Calculated properties

Q: What does BEEF-vdW give for P incorporated on the S sublattice (P_S) (6-fold site) in niobium sulfide (Nb3S4) [P63/m] (sublattice concentration 1/16) (remark: doubtful: it includes the strain energy of another functional's geometry)?
A: The substitution energy is 0.46 eV.

Task: estimate the optB88-vdW result for Zn incorporated on the Si sublattice (Zn_Si) in CsCl-type CoSi [Pm-3m] (sublattice concentration 1/16) (remark: doubtful: it includes the strain energy of another functional's geometry).
Answer: substitution energy -0.37 eV

Q: What does DFT (LDA) give for S substituting for Se (next to 1 Bi and 5 Sb) in Bi2Sb4Se3Te6 [P1] (1 in 6)?
A: The substitution energy is -0.11 eV.

Task: estimate the PET-MAD-S 1.6 (machine-learned potential) result for Cd substituting for Ga in La2Ag3GaAl4 [P-4m2] (1 in 4).
Answer: substitution energy 0.56 eV